First-principles data

DFT (r2SCAN) gives IrCaP (I41md, no. 109) an average Bader volume of Ca of 12.7 Å^3, an average Bader volume of Ir of 24.9 Å^3 and an average Bader volume of P of 19.8 Å^3.